crystal, space group, case, functional, remark, result
(101) face of α-cristobalite SiO2 carrying 4.9 NH2 per nm², -, "etch step (*O)2SiF2 + HF(g) + HF(g) → (*O)SiF3 + *OH + HF(g) (HF breaking the Si-O back bond, with a second HF as the proton's relay; once the site has reacted with 1 HF), simulation box with 1.63 nm² in-plane area", RPBE//r2SCAN+rVV10, "r2SCAN+rVV10 missed its lab check on barriers; a higher saddle may lie on the way; the surface is metastable, as it has a lower form", intrinsic activation barrier (referenced to the adsorbed reactants) 1.64 eV; saddle-point energy relative to the separated-reactant asymptote 0.98 eV; reverse barrier height measured from the adsorbed product state 0.92 eV
W(110)-(2×1) with 0.5 ML of O in threefold hollow sites, -, "surface W atom (bonded to 2 O and 10 W, and to C of the adsorbate; 1.2 Å below the adsorbate-free surface's top heavy atom) beside reacted Mo(CO)6 (split into C5MoO5 (on O) and CO (on W)), 0.88 nm⁻² coverage", RPBE ΔSCF on r2SCAN+rVV10 geometries, "its lab check passed, but had no case like this; other products may be lower", "W 4f7/2 binding energy (referenced to the Fermi level, calibrated to one measured line) 31.68 eV; W 4f7/2 core-level shift with respect to the substrate line 0.29 eV"
ZrB2, P6/mmm, Cr(Zr), RPBE on r2SCAN geometries, not checked against measurements; may not be converged with the cell's size, heat of solution of chromium (references: bulk Cr and bulk Zr) 3.23 eV
Ge(111) with a single hydrogen atom chemisorbed on each first-layer germanium atom, -, "etch step (*Ge)2Ge(OH)2 + H2O(g) + H2O(g) → (*Ge)Ge(OH)3 + *GeH + H2O(g) (H2O breaking the Ge-Ge back bond, with a second H2O as the proton's relay; once the site has reacted with 1 H2O), simulation box with 1.25 nm² in-plane area", r2SCAN+rVV10, "its k-points omit Γ, so the gap may be too wide", "pre-reaction highest occupied energy level of the slab with respect to vacuum -4.83 eV; LUMO level of the slab before the etch step (E_vac = 0) -3.28 eV; top of the slab's occupied states relative to vacuum at the end of the step, with any evolved gas removed -4.80 eV"
gaseous WH2Cl2, -, name: dichlorodihydridotungsten, G0W0@ωB97X-D3(BJ)//ωB97X-D3(BJ), not checked against measurements, "binding energy of occupied level 1 counted down from the HOMO, degenerate levels counted once 8.5 eV; binding energy of occupied level 2 counted down from the HOMO, degenerate levels counted once 9.0 eV; binding energy of occupied level 3 counted down from the HOMO, degenerate levels counted once 12.0 eV; binding energy of occupied level 4 counted down from the HOMO, degenerate levels counted once 12.3 eV; binding energy of occupied level 5 counted down from the HOMO, degenerate levels counted once 12.3 eV; binding energy of occupied level 6 counted down from the HOMO, degenerate levels counted once 12.5 eV"
free-standing single-layer graphene, -, "one impact of a neutral 25 eV F atom, incident along the normal, aimed at a point 0.1 Å from the highest C atom, on a line that passes 0.10 Å from C at the top and 1.36 Å from C at the top, slab at 0 K, at the moment of the greatest force on the projectile", r2SCAN, "not checked against measurements; one trajectory, not a mean", P.E. w.r.t. the resting slab and a non-interacting projectile 14.19 eV
"Bi-doped Si3Ge (P-4m2, 0.521% of Si sites substituted, 1.9×10²⁰ cm⁻³)", -, "ordered alloy, periodic array of neutral dopants, site beside 2 Si and 2 Ge, at the undoped r2SCAN lattice, a competing form, moved to the site beside 4 Si, site symmetry -42m", r2SCAN, not checked against measurements, energy difference from the preferred form (site symmetry mm2) 0.13 eV; average distance from Bi to its nearest neighbors 2.631 Å; deviation of the bismuth position from the ideal site 0.00 Å
"HfO2 (Pbcn, SG 60) with yttrium at 6.25% of cation sites, charge neutrality being kept by oxygen vacancies at 1.56% of oxygen sites", -, "in-plane lattice fixed to the polar phase's (001) plane at -2% biaxial strain, most stable orientation of this phase, one Hf30Y2O63 special quasirandom structure", r2SCAN+rVV10, not checked against measurements, "min(a_pc, b_pc, c_pc) 4.934 Å; intermediate pseudocubic lattice parameter 5.140 Å; longest pseudocubic lattice parameter 5.680 Å"
clean GaAs(110), -, "Cl atom (bonded to As of the surface) of reacted Cl2 (split into Cl (on As) and Cl (on Ga)), 0.74 nm⁻² coverage", PBEsol ΔSCF on r2SCAN+rVV10 geometries, not checked against measurements; other products may be lower, Cl 2p3/2 BE shift (reference: Cl attached to Cl in Cl2 vapor) -4.30 eV
Si, Fd-3m, "O on Si's site at the perfect 60° dislocation, Burgers vector 1/2⟨110⟩, line along ⟨110⟩, glide plane (111), core structure: glide set, with a 5/7 ring and its core atoms paired along the line, one defect per 15.4 Å of line", r2SCAN, -, "d_NN(O) at the dislocation core, q = 0 1.67 Å; net atomic charge of O at the dislocation core from Löwdin population analysis, charge state 0 -0.78 e; distance r from the core center, most stable site, charge state 0 3.1 Å; excess Voronoi volume of its most stable site in the clean dislocation core, for charge state 0 -0.3 %"
alpha-GaN, -, "V(Ga)–Cd(Ga) center, spin-polarized, total moment 2 μB at charge state 0 and 3 μB at charge state -1, not the lowest-energy structure but a metastable one at charge state 0", DD-r2SCAN, the same atoms are lower as another defect; may be a broken-symmetry spin state; the spin is unsure; such values missed their lab check, "reorganisation energy λ for q = 0, starting at the q = -1 equilibrium geometry 0.59 eV; mean number of phonons emitted (Huang–Rhys factor) on relaxing in charge state 0 from the charge -1 geometry 15; ħω_eff, charge state q = 0, along the 0/-1 configuration coordinate 34 meV; reorganisation energy λ for q = -1, starting at the q = 0 equilibrium geometry 0.48 eV; mean number of phonons emitted (Huang–Rhys factor) on relaxing in charge state -1 from the charge 0 geometry 12; ħω_eff, charge state q = -1, along the 0/-1 configuration coordinate 33 meV"
wurtzite ZnO, P63mc, "P(O), total magnetic moment 1 μB for q = +4 and 0 μB for q = +3", HSE06, it has rearranged away from the named sites; one charge is never the lowest (negative U); the same atoms are lower as another defect; an unsure charge correction, transition level ε(+4/+3) measured from the VBM 0.84 eV; transition level ε(+4/+3) measured down from the CBM 1.71 eV